First-principles data

SevenNet-l3i5 (machine-learned potential) gives FeCoNi (space group Pmm2) a Hill shear modulus of 74.08 GPa and a Young's modulus (Voigt–Reuss–Hill average) of 191.3 GPa. In experiments on FeCoNi (fcc, Fm-3m), the shear modulus is 62.1 GPa and the Young's modulus is 162.3 GPa (tensile test). GFN1-xTB (tight binding) gives cubic B4PN3 (space group P-43m) a Hill shear modulus of 240.7 GPa, a Young's modulus (Voigt–Reuss–Hill average) of 566.7 GPa, a second-order elastic constant C11 of 538.3 GPa, a second-order elastic constant C12 of 169.9 GPa, a second-order elastic constant C44 of 287.8 GPa and a Poisson's ratio νH in the Hill approximation of 0.177. SevenNet-0 (machine-learned potential) predicts that In2AlP2As (space group P3m1) has a Hill shear modulus of 26.52 GPa, a Young's modulus (Voigt–Reuss–Hill average) of 69.23 GPa, a second-order elastic constant C11 of 98.54 GPa, a second-order elastic constant C12 of 39.85 GPa, a second-order elastic constant C13 of 36.77 GPa and a second-order elastic constant C33 of 109.0 GPa. PBE+D3(BJ) gives double perovskite Ba2ScNbO6 (space group Fm-3m) a Hill shear modulus of 95.56 GPa, a Young's modulus (Voigt–Reuss–Hill average) of 237.1 GPa, a Poisson's ratio νH in the Hill approximation of 0.240, a longitudinal sound velocity vl (polycrystalline) of 6.798 km s⁻¹ and a polycrystalline shear wave velocity of 3.973 km s⁻¹. PET-OMAD-S (machine-learned potential) gives hexagonal Hf2ZrMoN4 (space group P-6m2) (ordered P-6m2 structure with 14% unlike-atom pairs) a Hill shear modulus of 128.3 GPa, a Young's modulus (Voigt–Reuss–Hill average) of 329.7 GPa, a highest Γ-point phonon frequency of the simulation cell of 510.6 cm-1, a total energy with respect to the P3m1-ordered phase of -0.410 meV per atom, a Poisson's ratio νH in the Hill approximation of 0.285 and a longitudinal sound velocity vl (polycrystalline) of 6.240 km s⁻¹. SevenNet-0 (machine-learned potential) gives monoclinic GaAlS3 (space group C2/m) a Hill shear modulus of 31.72 GPa and a Young's modulus (Voigt–Reuss–Hill average) of 83.08 GPa. PET-OMAD-S (machine-learned potential) gives rhombohedral Zr5Al2C3 (space group R-3m) a Hill shear modulus of 84.00 GPa, a Young's modulus (Voigt–Reuss–Hill average) of 205.5 GPa, a second-order elastic constant C11 of 251.8 GPa, a second-order elastic constant C12 of 74.86 GPa, a second-order elastic constant C13 of 67.13 GPa and a second-order elastic constant C33 of 199.8 GPa. PBEsol gives trigonal GaInAsSb (space group P3m1) a Hill shear modulus of 27.77 GPa, a Young's modulus (Voigt–Reuss–Hill average) of 70.98 GPa, a second-order elastic constant C11 of 94.28 GPa, a second-order elastic constant C12 of 37.88 GPa, a second-order elastic constant C13 of 25.54 GPa and a second-order elastic constant C33 of 113.1 GPa.